Calculated properties

Crystal & Space group & Theory & Result \\
\hline
calcium copper zinc arsenide (Ca$_3$Cu$_2$Zn$_2$As$_4$) & P$\bar{3}$m1, No. 164 & r2SCAN meta-GGA & mean electron mass 0.20 electron masses \\
C$_{13}$H$_{16}$ClN$_5$O$_3$PtS & P$\bar{1}$, No. 2 & r2SCAN+rVV10 & electrons per atom (filled shells, Pt 5d) 8.5; band centre from the valence band top (filled shells, Pt 5d) -1.43 eV; electrons per atom (filled shells, C 2p) 2.8; band centre from the valence band top (filled shells, C 2p) -5.10 eV; electrons per atom (filled shells, O 2p) 4.5; band centre from the valence band top (filled shells, O 2p) -3.49 eV \\
SrScPuO6 & P-31c & r2SCAN+U & mean Bader basin volume (Sr) 17.9 Å³; mean Bader basin volume (Sc) 8.6 Å³; mean Bader basin volume (Pu) 13.1 Å³; mean Bader basin volume (O) 16.2 Å³ \\
Sr$_2$IrZn intermetallic & Amm2, No. 38 & r2SCAN meta-GGA & plasma frequency 3.42 eV; rms Fermi velocity 5.43 ×10⁵ m/s; resistivity times mean free path 23.8 ×10⁻¹⁶ Ω m²; lowest plasma frequency 2.46 eV; highest plasma frequency 4.39 eV; resistivity times mean free path along best axis 15.2 ×10⁻¹⁶ Ω m² \\